At the LDA level, a 2D sheet of WTe2 (isotropic in-plane strain of +0.75%) shows an electron affinity of 3.9 eV.

According to SevenNet-l3i5 (machine-learned potential), orthorhombic WTa [Cmmm] has a bulk modulus of 251 GPa.

According to LDA (VWN), monoclinic MoTaSe4 [P2/m] (under an applied pressure of 1.5 GPa) has a density of states within about 0.2 eV of the Fermi level of 0.533 states/eV per atom.

At the PBE level, Sr14Fe3As12 [R3] shows a largest spin moment on one atom of 3.120 μB.